DFT results

Crystal & System & Method & Remark & Result \\
\hline
amorphous In-Ga oxide (In:Ga = 1:5) & Ga atom (neighbours O at 1.84, 1.87, 1.90 and 1.98 Å; nearest metal In at 2.96 Å; 4.84 Å from the defect) at an O vacancy holding one H (charge 0; as H on metal; the missing O was bonded to 3 Ga; nearest metals Ga at 1.6 Å, Ga at 1.9 Å, Ga at 2.3 Å, Ga at 3.4 Å and Ga at 3.6 Å) & r²SCAN & not checked against measurements; a learned potential made the glass; this method's Ga and In couplings were 30 to 70% too small in two measured radicals; the isotropic part lacks core polarization; this form is never the stable one in HSE06 & isotropic ⁶⁹Ga hyperfine coupling 89.0 MHz; principal ⁶⁹Ga hyperfine value (smallest in size) 82.0 MHz; principal ⁶⁹Ga hyperfine value (middle in size) 83.0 MHz; principal ⁶⁹Ga hyperfine value (largest in size) 103 MHz \\
amorphous indium gallium zinc oxide with an atomic ratio of In:Ga:Zn = 2:1:2 & Ga atom (neighbours O at 1.83, 1.90 and 1.91 Å; nearest metal Zn at 2.86 Å; 1.88 Å from the defect) with the most spin in its sphere at an O vacancy (charge +1; the missing O was bonded to 1 In and 2 Ga; nearest metals Ga at 1.7 Å, Ga at 1.9 Å, In at 2.6 Å, Ga at 3.1 Å and Zn at 3.4 Å) & LAK on r2SCAN geometries & not checked against measurements; a learned potential made the glass; the isotropic part lacks core polarization; this form is never the stable one in HSE06 & isotropic ⁶⁹Ga hyperfine coupling 1105 MHz; principal ⁶⁹Ga hyperfine value (smallest in size) 1042 MHz; principal ⁶⁹Ga hyperfine value (middle in size) 1047 MHz; principal ⁶⁹Ga hyperfine value (largest in size) 1226 MHz \\
amorphous Ga-Zn oxide (Ga:Zn = 5:1) & Ga atom (neighbours O at 1.79, 1.86 and 1.90 Å; H at 1.59 Å; nearest metal Ga at 3.05 Å; 1.59 Å from the defect) at an O vacancy holding one H (charge 0; as H on metal; the missing O was bonded to 3 Ga; nearest metals Ga at 1.8 Å, Ga at 2.0 Å, Ga at 2.1 Å, Ga at 3.2 Å and Ga at 3.4 Å) & r²SCAN & not checked against measurements; a learned potential made the glass; it may ionize in a larger cell; this method's Ga and In couplings were 30 to 70% too small in two measured radicals; the isotropic part lacks core polarization; this form is never the stable one in HSE06 & isotropic ⁶⁹Ga hyperfine coupling 110 MHz; principal ⁶⁹Ga hyperfine value (smallest in size) 101 MHz; principal ⁶⁹Ga hyperfine value (middle in size) 103 MHz; principal ⁶⁹Ga hyperfine value (largest in size) 127 MHz \\
amorphous In-Ga oxide (In:Ga = 1:1) & Ga atom (neighbours O at 1.83, 1.84 and 1.88 Å; H at 1.58 Å; nearest metal Ga at 2.97 Å; 1.58 Å from the defect) at an O vacancy holding one H (charge 0; as H on metal; the missing O was bonded to 2 In and 1 Ga; nearest metals Ga at 1.8 Å, In at 2.3 Å, In at 2.6 Å, In at 3.7 Å and In at 3.7 Å) & HSE06 on r2SCAN geometries & not checked against measurements; a learned potential made the glass; it may ionize in a larger cell; this method's Ga and In couplings were 30 to 70% too small in two measured radicals; the isotropic part lacks core polarization; this form is never the stable one in HSE06 & isotropic ⁶⁹Ga hyperfine coupling 174 MHz; principal ⁶⁹Ga hyperfine value (smallest in size) 167 MHz; principal ⁶⁹Ga hyperfine value (middle in size) 167 MHz; principal ⁶⁹Ga hyperfine value (largest in size) 188 MHz \\
InGaZnO$_{4}$ quenched into the amorphous state at 3 K ps⁻¹ & Ga atom (neighbours O at 1.87, 1.88, 1.89, 1.96 and 1.98 Å; nearest metal Zn at 2.82 Å; 4.97 Å from the defect) at an O vacancy (charge +1; the missing O was bonded to 2 Ga and 2 Zn; nearest metals Ga at 1.8 Å, Zn at 2.0 Å, Zn at 2.3 Å, Ga at 2.4 Å and Ga at 3.6 Å) & r²SCAN & not checked against measurements; a learned potential made the glass; this method's Ga and In couplings were 30 to 70% too small in two measured radicals; the isotropic part lacks core polarization; this form is never the stable one in HSE06 & isotropic ⁶⁹Ga hyperfine coupling 62.7 MHz; principal ⁶⁹Ga hyperfine value (smallest in size) 58.7 MHz; principal ⁶⁹Ga hyperfine value (middle in size) 59.6 MHz; principal ⁶⁹Ga hyperfine value (largest in size) 69.9 MHz \\
glassy Ga$_{2}$O$_{3}$ & Ga atom (neighbours O at 1.88, 1.90, 1.90 and 1.99 Å; nearest metal Ga at 2.76 Å; 2.0 Å from the defect) at an O vacancy (charge +1; the missing O was bonded to 3 Ga; nearest metals Ga at 1.7 Å, Ga at 2.0 Å, Ga at 2.8 Å, Ga at 3.1 Å and Ga at 3.4 Å) & HSE06 on r2SCAN geometries & not checked against measurements; a learned potential made the glass; it may ionize in a larger cell; this method's Ga and In couplings were 30 to 70% too small in two measured radicals; the isotropic part lacks core polarization; this form is never the stable one in HSE06 & isotropic ⁶⁹Ga hyperfine coupling 1166 MHz; principal ⁶⁹Ga hyperfine value (smallest in size) 1134 MHz; principal ⁶⁹Ga hyperfine value (middle in size) 1139 MHz; principal ⁶⁹Ga hyperfine value (largest in size) 1226 MHz \\
amorphous indium gallium zinc oxide with an atomic ratio of In:Ga:Zn = 1:4:1 & Ga atom (neighbours O at 1.90, 1.93, 1.93, 1.98 and 2.02 Å; nearest metal Ga at 2.97 Å; 3.43 Å from the defect) at interstitial H (charge 0; as H on metal; nearest metals Zn at 2.0 Å, Ga at 2.1 Å, Ga at 2.6 Å, Ga at 2.9 Å and Ga at 3.2 Å) & LAK on r2SCAN geometries & a learned potential made the glass; the isotropic part lacks core polarization; this form is never the stable one in HSE06 & isotropic ⁶⁹Ga hyperfine coupling -19.0 MHz; principal ⁶⁹Ga hyperfine value (smallest in size) -18.5 MHz; principal ⁶⁹Ga hyperfine value (middle in size) -19.1 MHz; principal ⁶⁹Ga hyperfine value (largest in size) -19.4 MHz \\
amorphous indium gallium zinc oxide with an atomic ratio of In:Ga:Zn = 1:1:2 & Ga atom (neighbours O at 1.82, 1.85, 1.85 and 1.86 Å; nearest metal Ga at 3.06 Å; 2.46 Å from the defect) at interstitial H (charge 0; as H on metal; nearest metals Zn at 1.7 Å, Ga at 2.0 Å, Zn at 2.3 Å, Ga at 2.5 Å and Ga at 3.4 Å) & LAK on r2SCAN geometries & a learned potential made the glass; the structure isn't a minimum in HSE06; the isotropic part lacks core polarization; this form is never the stable one in HSE06 & isotropic ⁶⁹Ga hyperfine coupling -37.5 MHz; principal ⁶⁹Ga hyperfine value (smallest in size) -36.9 MHz; principal ⁶⁹Ga hyperfine value (middle in size) -37.2 MHz; principal ⁶⁹Ga hyperfine value (largest in size) -38.3 MHz \\
amorphous GaZnO_x (Ga/Zn = 1/1) & metal with the most spin at an O vacancy holding one H (charge 0; with one electron trapped on metals) & LAK on r2SCAN geometries & not checked against measurements; a learned potential made the glass; the isotropic part lacks core polarization; such forms are almost never the stable ones; some sites may ionize in a larger cell & isotropic ⁶⁹Ga hyperfine coupling (mean over 16 sites where that is Ga) 2134 MHz; isotropic ⁶⁹Ga hyperfine coupling (lowest of 16 sites where that is Ga) 687 MHz; isotropic ⁶⁹Ga hyperfine coupling (highest of 16 sites where that is Ga) 3845 MHz; scatter (1σ) of the isotropic ⁶⁹Ga hyperfine coupling (over 16 sites where that is Ga) 932 MHz \\
amorphous indium gallium zinc oxide with an atomic ratio of In:Ga:Zn = 2:3:1 & Ga atom (neighbours O at 1.83, 1.83, 1.88 and 1.89 Å; nearest metal Zn at 2.79 Å; 4.19 Å from the defect) at an O vacancy (charge +1; the missing O was bonded to 2 In and 1 Ga; nearest metals Ga at 1.6 Å, In at 2.5 Å, In at 2.6 Å, Zn at 2.9 Å and Ga at 2.9 Å) & LAK on r2SCAN geometries & not checked against measurements; a learned potential made the glass; the isotropic part lacks core polarization; this form is never the stable one in HSE06 & isotropic ⁶⁹Ga hyperfine coupling 116 MHz; principal ⁶⁹Ga hyperfine value (smallest in size) 111 MHz; principal ⁶⁹Ga hyperfine value (middle in size) 112 MHz; principal ⁶⁹Ga hyperfine value (largest in size) 125 MHz \\
amorphous In-Ga-Zn oxide (In:Ga:Zn = 1:3:6) & Ga atom (neighbours O at 1.79, 1.82, 1.86 and 1.89 Å; nearest metal Zn at 2.78 Å; 2.76 Å from the defect) at interstitial H (charge 0; as H on metal; nearest metals Zn at 1.8 Å, Ga at 2.8 Å, Zn at 2.9 Å, Zn at 3.0 Å and Zn at 3.2 Å) & HSE06 on r2SCAN geometries & a learned potential made the glass; the structure isn't a minimum in HSE06; this method's Ga and In couplings were 30 to 70% too small in two measured radicals; the isotropic part lacks core polarization; this form is never the stable one in HSE06 & isotropic ⁶⁹Ga hyperfine coupling -20.8 MHz; principal ⁶⁹Ga hyperfine value (smallest in size) -20.4 MHz; principal ⁶⁹Ga hyperfine value (middle in size) -20.8 MHz; principal ⁶⁹Ga hyperfine value (largest in size) -21.2 MHz \\
amorphous GaZnO_x (Ga/Zn = 1/5) & Ga atom (neighbours O at 1.82, 1.86, 1.86 and 1.91 Å; nearest metal Zn at 2.82 Å; 2.09 Å from the defect) at an O vacancy (charge +1; the missing O was bonded to 2 Ga and 1 Zn; nearest metals Ga at 1.6 Å, Zn at 1.8 Å, Ga at 2.1 Å, Zn at 3.4 Å and Zn at 3.4 Å) & HSE06 on r2SCAN geometries & not checked against measurements; a learned potential made the glass; this method's Ga and In couplings were 30 to 70% too small in two measured radicals; the isotropic part lacks core polarization; this form is never the stable one in HSE06 & isotropic ⁶⁹Ga hyperfine coupling -29.7 MHz; principal ⁶⁹Ga hyperfine value (smallest in size) -29.3 MHz; principal ⁶⁹Ga hyperfine value (middle in size) -29.7 MHz; principal ⁶⁹Ga hyperfine value (largest in size) -30.1 MHz \\
amorphous GaZnO_x (Ga/Zn = 1/2) & Ga atom (neighbours O at 1.82, 1.83, 1.87 and 1.90 Å; nearest metal Zn at 3.03 Å; 4.18 Å from the defect) at interstitial H (charge 0; as H on metal; nearest metals Zn at 1.7 Å, Ga at 1.9 Å, Ga at 2.7 Å, Zn at 2.9 Å and Ga at 2.9 Å) & LAK on r2SCAN geometries & a learned potential made the glass; the structure isn't a minimum in HSE06; the isotropic part lacks core polarization; this form is never the stable one in HSE06 & isotropic ⁶⁹Ga hyperfine coupling 22.0 MHz; principal ⁶⁹Ga hyperfine value (smallest in size) 17.8 MHz; principal ⁶⁹Ga hyperfine value (middle in size) 18.2 MHz; principal ⁶⁹Ga hyperfine value (largest in size) 29.9 MHz \\
amorphous indium gallium zinc oxide with an atomic ratio of In:Ga:Zn = 1:2:1 & Ga atom (neighbours O at 1.80, 1.87 and 1.92 Å; H at 1.58 Å; nearest metal Zn at 2.93 Å; 1.58 Å from the defect) at an O vacancy holding one H (charge 0; as H on metal; the missing O was bonded to 3 In and 1 Ga; nearest metals Ga at 2.2 Å, In at 2.4 Å, In at 2.5 Å, In at 2.6 Å and Zn at 3.1 Å) & r²SCAN & not checked against measurements; a learned potential made the glass; it may ionize in a larger cell; this method's Ga and In couplings were 30 to 70% too small in two measured radicals; the isotropic part lacks core polarization; this form is never the stable one in HSE06 & isotropic ⁶⁹Ga hyperfine coupling 63.2 MHz; principal ⁶⁹Ga hyperfine value (smallest in size) 57.7 MHz; principal ⁶⁹Ga hyperfine value (middle in size) 58.3 MHz; principal ⁶⁹Ga hyperfine value (largest in size) 73.5 MHz \\
amorphous In-Ga-Zn oxide (In:Ga:Zn = 3:2:1) & metal with the most spin at an O vacancy (charge +1) & LAK on r2SCAN geometries & not checked against measurements; a learned potential made the glass; the isotropic part lacks core polarization; such forms are almost never the stable ones; some sites may ionize in a larger cell & isotropic ⁶⁹Ga hyperfine coupling (mean over 9 sites where that is Ga) 1749 MHz; isotropic ⁶⁹Ga hyperfine coupling (lowest of 9 sites where that is Ga) 744 MHz; isotropic ⁶⁹Ga hyperfine coupling (highest of 9 sites where that is Ga) 3286 MHz; scatter (1σ) of the isotropic ⁶⁹Ga hyperfine coupling (over 9 sites where that is Ga) 826 MHz \\
amorphous indium gallium zinc oxide with an atomic ratio of In:Ga:Zn = 1:3:2 & Ga atom (neighbours O at 1.80, 1.80 and 1.81 Å; nearest metal Zn at 2.99 Å; 1.82 Å from the defect) at an O vacancy (charge +1; the missing O was bonded to 2 In, 1 Ga and 1 Zn; nearest metals In at 1.7 Å, Ga at 1.8 Å, Zn at 2.6 Å, In at 2.6 Å and Ga at 3.7 Å) & HSE06 on r2SCAN geometries & not checked against measurements; a learned potential made the glass; this method's Ga and In couplings were 30 to 70% too small in two measured radicals; the isotropic part lacks core polarization; this form is never the stable one in HSE06 & isotropic ⁶⁹Ga hyperfine coupling 196 MHz; principal ⁶⁹Ga hyperfine value (smallest in size) 163 MHz; principal ⁶⁹Ga hyperfine value (middle in size) 164 MHz; principal ⁶⁹Ga hyperfine value (largest in size) 261 MHz \\
amorphous indium gallium zinc oxide with an atomic ratio of In:Ga:Zn = 2:1:1 & Ga atom (neighbours O at 1.79, 1.80 and 1.82 Å; nearest metal In at 2.96 Å; 1.85 Å from the defect) at an O vacancy (charge +1; the missing O was bonded to 2 In and 1 Ga; nearest metals Ga at 1.8 Å, In at 2.1 Å, In at 2.4 Å, In at 2.8 Å and Ga at 3.4 Å) & r²SCAN & not checked against measurements; a learned potential made the glass; this method's Ga and In couplings were 30 to 70% too small in two measured radicals; the isotropic part lacks core polarization; this form is never the stable one in HSE06 & isotropic ⁶⁹Ga hyperfine coupling 274 MHz; principal ⁶⁹Ga hyperfine value (smallest in size) 235 MHz; principal ⁶⁹Ga hyperfine value (middle in size) 238 MHz; principal ⁶⁹Ga hyperfine value (largest in size) 348 MHz \\
amorphous indium gallium zinc oxide with an atomic ratio of In:Ga:Zn = 5:1:3 & Ga atom (neighbours O at 1.79, 1.84 and 1.84 Å; nearest metal In at 3.01 Å; 2.13 Å from the defect) with the most spin in its sphere at an O vacancy (charge +1; the missing O was bonded to 2 In, 1 Ga and 1 Zn; nearest metals Ga at 2.1 Å, In at 2.2 Å, In at 2.5 Å, Zn at 2.5 Å and In at 3.5 Å) & r²SCAN & not checked against measurements; a learned potential made the glass; the structure isn't a minimum in HSE06; it may ionize in a larger cell; this method's Ga and In couplings were 30 to 70% too small in two measured radicals; the isotropic part lacks core polarization; this form is never the stable one in HSE06 & isotropic ⁶⁹Ga hyperfine coupling 578 MHz; principal ⁶⁹Ga hyperfine value (smallest in size) 545 MHz; principal ⁶⁹Ga hyperfine value (middle in size) 547 MHz; principal ⁶⁹Ga hyperfine value (largest in size) 642 MHz \\
amorphous GaZnO_x (Ga/Zn = 2/1) & Ga atom (neighbours O at 1.83, 1.86 and 1.87 Å; nearest metal Zn at 2.77 Å; 1.63 Å from the defect) with the most spin in its sphere at an O vacancy (charge +1; the missing O was bonded to 3 Ga; nearest metals Ga at 1.6 Å, Ga at 1.9 Å, Ga at 2.2 Å, Zn at 3.4 Å and Ga at 3.5 Å) & r²SCAN & not checked against measurements; a learned potential made the glass; this method's Ga and In couplings were 30 to 70% too small in two measured radicals; the isotropic part lacks core polarization; this form is never the stable one in HSE06 & isotropic ⁶⁹Ga hyperfine coupling 1287 MHz; principal ⁶⁹Ga hyperfine value (smallest in size) 1226 MHz; principal ⁶⁹Ga hyperfine value (middle in size) 1229 MHz; principal ⁶⁹Ga hyperfine value (largest in size) 1406 MHz \\